Simulation summary

Task: estimate the transition-state theory on PBEsol with r²SCAN+rVV10's prefactor result for the isolated Al adatom on Ag(111) at an A step (square microfacet) (remark: the same calculation in r2SCAN+rVV10 missed its lab check on barriers; the adatom is metastable, as it's lower once it enters or rearranges the surface).
Answer: rate per path of hopping along the step's foot (25 °C) 220000 s⁻¹, rate per path of hopping along the step's foot (100 °C) 6.7e+06 s⁻¹, rate per path of hopping along the step's foot (250 °C) 3.4e+08 s⁻¹ and rate per path of hopping along the step's foot (400 °C) 3e+09 s⁻¹

Q: What does transition-state theory on PBEsol give for Co/Ti(0001) (single adatom, B step, triangular microfacet) (remark: the same calculation in r2SCAN+rVV10 missed its lab check on barriers; the prefactor is assumed, and may be tenfold off; only a scale, as the barrier is under 3 kT)?
A: The rate per path of hopping along the step's foot (400 °C) is 2.2e+11 s⁻¹.

Q: What does transition-state theory on PBEsol with r²SCAN+rVV10's prefactor give for a single Bi adatom at a B step (with a triangular microfacet) of Au(111) (remark: the same calculation in r2SCAN+rVV10 missed its lab check on barriers)?
A: The rate per path of hopping along the step's foot (25 °C) is 17000 s⁻¹, the rate per path of hopping along the step's foot (100 °C) is 640000 s⁻¹, the rate per path of hopping along the step's foot (250 °C) is 3.9e+07 s⁻¹ and the rate per path of hopping along the step's foot (400 °C) is 3.8e+08 s⁻¹.

Task: estimate the transition-state theory on r²SCAN+rVV10 result for a single Mn adatom at a B step (with a triangular microfacet) of Re(0001) (remark: this method missed its lab check on barriers).
Answer: rate per path of hopping along the step's foot (25 °C) 3.1e+08 s⁻¹, rate per path of hopping along the step's foot (100 °C) 1.7e+09 s⁻¹, rate per path of hopping along the step's foot (250 °C) 1.1e+10 s⁻¹ and rate per path of hopping along the step's foot (400 °C) 3.3e+10 s⁻¹

Task: estimate the transition-state theory on RPBE with r²SCAN+rVV10's prefactor result for Mn adatom at a close-packed Al(100) step (remark: the same calculation in r2SCAN+rVV10 missed its lab check on barriers; the adatom is metastable, as it's lower once it enters or rearranges the surface).
Answer: rate per path of hopping along the step's foot (25 °C) 3.2e+06 s⁻¹, rate per path of hopping along the step's foot (100 °C) 5.3e+07 s⁻¹, rate per path of hopping along the step's foot (250 °C) 1.3e+09 s⁻¹ and rate per path of hopping along the step's foot (400 °C) 7.7e+09 s⁻¹